DFT results

Formula	Symmetry	Case	Theory	Remark	Result
isolated slab with 8 metal-atom layers built from bulk ferroelectric Pca21 HfO2 in the (101) orientation	-	polar axis c, at -1.5% biaxial strain, bare, faces named by its polarization as cut	LDA on r2SCAN+rVV10 geometries	not checked against measurements	bulk energy difference ΔE (equally strained parent crystal minus unstrained monoclinic P21/c) 49.6 meV per cation
O interstitial in an amorphous In-Zn mixed oxide (In:Zn = 1:5 by moles of metal)	-	at a site where it rests at charge 0 as a peroxide ion, with O bonded to Zn at 1.96 Å, Zn at 2.01 Å, Zn at 2.17 Å, and O bonded to Zn at 2.05 Å, In at 2.20 Å, Fermi level at the conduction band minimum, against ½O2	HISS	a learned potential made the glass; not checked against measurements, and a related check on crystals missed; one site in one model	ΔEf (charge 0) 1.04 eV; ΔEf (charge -2) -0.87 eV
neon–tantalum neutral-atom pair in isolation	-	lowest electronic state found, positive if the Ta end is positive	scalar-relativistic r2SCAN	-	dipole moment μ at an interatomic distance of 0.25 Å -1.68 D; dipole moment μ at an interatomic distance of 0.3 Å 0.79 D; dipole moment μ at an interatomic distance of 0.35 Å -1.07 D; dipole moment μ at an interatomic distance of 0.4 Å -1.65 D; dipole moment μ at an interatomic distance of 0.45 Å -2.19 D; dipole moment μ at an interatomic distance of 0.5 Å -3.03 D
gaseous Ru(C6H6)2⁺	-	doublet, cation of: bis(benzene)ruthenium	ωB97X-D3(BJ)	-	zero-point vibrational energy 5.622 eV
adsorbed CO2 on the Al-terminated γ-TiAl(110) surface	-	-	r2SCAN+rVV10//rev-vdW-DF2	the same calculation in rev-vdW-DF2 missed its lab check; the slab's lower magnetic state isn't used	adsorption energy ΔE_ads (exothermic negative) -1.26 eV; reaction energy to form it from the gases H2O, CH4 and H2 1.07 eV
Ru/o-Hf0.5Zr0.5O2/Ru stack in short circuit ((111)-oriented Pca2_1 film, (0001)-oriented metal)	-	6 cation planes thick, ordered alloy, hcp Ru strained to fit the film, abrupt single-domain model, polarization counted from cubic fluorite, with 1/4 O removed for each outermost cation at its top interface, at the top electrode	LDA on r2SCAN+rVV10 geometries	the same calculation in r2SCAN+rVV10 missed its lab check; includes any change in the interface's bonding	n-type SBH difference between polarization states (away from minus toward the electrode) -0.18 eV
gaseous Mo(NtBu)2Br	-	name: bromobis(tert-butylimido)molybdenum	binary-encounter-Bethe (BEB) theory on Hartree-Fock orbitals with an ωB97M-V threshold	not checked against measurements; Hartree-Fock's electronic state may differ from DFT's	maximum total ionisation cross section by electron impact 32.3 Å²; electron energy at the peak of the ionisation cross section 75 eV
a-InGaZnO (In:Ga:Zn = 1:1:4)	-	In atom (bonded to 5 O at 2.07 to 2.21 Å), defect-free, quenched sample 2	LAK on r2SCAN geometries	such values missed their lab check, which had only other elements; a learned potential made the glass	¹¹⁵In nuclear quadrupole coupling constant (C_Q) -220 MHz
[CrF(H2O)5]²⁺ complex in water	-	octahedral, quartet	ωB97M-V/SMD//B3LYP-D4 with no outer waters	-	q_IAO(Cr) 1.63 e; IAO partial charge on coordinated F -0.63 e; ⟨q_IAO⟩ of the H₂O ligands 0.20 e; maximum hydrogen IAO charge 0.452 e; Nα − Nβ on Cr 2.89
La4Al5Br2	Cmmm	r2SCAN structure, axes c < a < b	r2SCAN	-	specific Sharvin conductance, (111) plane 0.188 ×10¹⁵ S/m²
Ti-doped Mo(110) (one substitutional dopant, site 2.1 Å below the surface)	-	-	r2SCAN+rVV10 on rescaled rev-vdW-DF2 geometries	the same calculation in rev-vdW-DF2 missed its lab check on pure metals	ΔE_sub (Ti from Ti(s), Mo to Mo(s)) -0.93 eV; E_segr from a like site at 4.4 Å depth to this site (negative if exothermic) 0.00 eV
CH4 adsorbed on Al-terminated θ-CuAl2(001) precovered with 8.2 CH3 per nm²	-	1.46 nm² cell	optB88-vdW//rev-vdW-DF2	the same calculation in rev-vdW-DF2 missed its lab check on clean surfaces	adsorption energy ΔE_ads (exothermic negative) -0.18 eV; ΔΔE_ads vs. clean surface (positive = weaker binding) -0.02 eV
reaction Ta((CH3)3CN)(N(CH3)2)3(NH2)* → Ta((CH3)3CN)(HN(CH3)2)(N(CH3)2)2(NH)* on N-terminated ε-TaN(10-11)	-	-	rev-vdW-DF2	this method missed its lab check	activation energy from the adsorbed reactant 1.28 eV
InGaZnO4 (amorphous)	-	O atom (bonded to 1 Ga and 2 Zn at 1.83 to 1.92 Å), defect-free, quenched sample 3	r2SCAN with semicore states	such values missed their lab check; a learned potential made the glass	oxygen-17 quadrupolar coupling C_Q 5.84 MHz
bare Cu(111)	-	reaction Hf(NMe2)4 → C8H23HfN4* + H* (by C-H scission; Hf(NMe2)4 = tetrakis(dimethylamido)hafnium) at a full inhibitor layer of (dimethylamino)dimethyl(octyl)silane (bound by SiMe2(nOct)(NMe2) → SiC12H28N* + ½ H2; 1.3 per nm²), 1.48 nm² cell	rev-vdW-DF2//r2SCAN+rVV10	not checked against measurements; an unconfirmed saddle; the inhibitors move aside, over an unknown barrier	saddle-point energy relative to the isolated reactants 0.64 eV; activation barrier relative to the adsorbed state 1.32 eV
bare CoSi2(111), ending in a Si-Co-Si trilayer	-	surface Co atom (bonded to 6 Si, and to O and Mo of the adsorbate; 0.5 Å below the adsorbate-free surface's top heavy atom; one of 2 alike) beside intact adsorbed MoO2Cl2, coverage 0.91 per nm²	RPBE ΔSCF on r2SCAN+rVV10 geometries	its lab check passed, but had no case like this; partly dissociated, with a bond stretched by over 18%; its calibration, in a metal, may not carry over	Co 2p3/2 core-level binding energy relative to EF (calibrated against one experimental peak) 778.53 eV